Computed values

bare W(110), reaction Hf(NMe2)4 → Hf(NMe2)3* + NMe2* (Hf(NMe2)4 = tetrakis(dimethylamido)hafnium) at a full inhibitor layer of bis(dimethylamino)dimethylsilane (bound by SiMe2(NMe2)2 → SiC4H12N* + C2H6N*; 1.3 per nm²), 1.48 nm² cell
functional: r2SCAN+rVV10
remark: an unconfirmed saddle; the inhibitors move aside, over an unknown barrier
Bader charge of the reacting W atom at the transition state: 0.17 e
Bader charge of the reacting Hf atom at the transition state: 2.37 e
Bader charge of the reacting N atom at the transition state: -1.20 e